DFT results

According to HISS+SOC, Al₄NbZr (P6/mmm, hexagonal) (remark: doubtful: the cell and its end members may not have kept one structure) has a mixing enthalpy with respect to P6/mmm NbAl₂ and P6/mmm ZrAl₂ of 47.22 meV/atom.